Al on Ge's site next to interstitial H in α-quartz GeO2 [P3121] (charge +1, spin 1/2, about C1 symmetry, nucleus: Ge with 4 O at 1.72 to 1.83 Å, 1.83 Å from the atom with the most spin) was studied in HSE06 (remark: HSE06, which gave the structure, may spread the hole too far), where its ⁷³Ge NQCC (eQV_zz/h) equals -51.1 MHz, its quadrupole asymmetry parameter equals 0.25, its net spin within the atom's Voronoi cell equals -0.009 electrons, its s contribution to the site's PAW-sphere spin magnetisation equals -0.004 electrons, its spin-up minus spin-down p occupation in the atom's PAW sphere equals -0.012 electrons and its d-projected spin magnetization within the atom's PAW sphere equals 0.002 electrons.